Calculated properties

At the DFT-PBEsol level, CrTiN2 (space group #74) shows an enthalpy of formation of -1.3 eV per atom. According to DFT-PBE, Sn4S5TeSe2 (space group #8) (remark: doubtful: it includes the strain energy of another functional's geometry) has an enthalpy of formation of -0.3 eV per atom. According to MACE-MPA-0 (machine-learned potential), NiFeCo (space group #156) has an enthalpy of formation of 0.0 eV per atom. According to DFT-PBE, InTi (space group #221) has an enthalpy of formation of 0.0 eV per atom. At the SevenNet-0+D3(BJ) (machine-learned potential) level, LaScO3 (space group I4/mcm) shows an enthalpy of formation of -3.6 eV per atom. According to DFT-PBEsol, modderite (CoAs) has an enthalpy of formation of -0.4 eV per atom. In experiments on it, the formation enthalpy is -40.6 kJ/mol, or -0.21 eV/atom (298.15 K). According to DFT-PBEsol, TaW2Mo3 (space group Pm) has an enthalpy of formation of -0.1 eV per atom. According to DFT-r2SCAN, InScY2N4 (space group #67) has an enthalpy of formation of -1.5 eV per atom.